First-principles data

| compound | space group | functional | remark | highest phonon wavenumber at q = 0 (without LO–TO splitting) [cm-1] |
|---|---|---|---|---|
| Ba1 Ir1 | R-3m, rhombohedral | HSE06 | without LO-TO splitting | 120 |